Simulation summary

Crystal; Symmetry; Case; Functional; Total magnetic moment per atom [μB per atom]
VSn3S3Se5; Pm, #6; -; HSE06+D3(BJ); 0.08
TlNiO3 (100) surface; Pnma, #62; 8.0 Å film; DFT (PBEsol); 0.08